With RPBE at r2SCAN's lattice, we obtain for an interstitial H atom paired with substitutional C in Si (charge 0, C3v symmetry, local vibrational mode: the 3rd highest of 4, 2-fold degenerate) a harmonic mode frequency ω (64-site supercell, Brillouin zone sampled at one point) of 632 1/cm.